Crystal, Space group, Method, Spectral width of the indefinite-permittivity range [eV], Interband ε2 averaged over 800–2500 nm
BiPt₂, No. 12, DFT (r2SCAN), 0.00, 42
Mo2Ni9Zn, P4/mmm, DFT (r2SCAN), 0.00, 59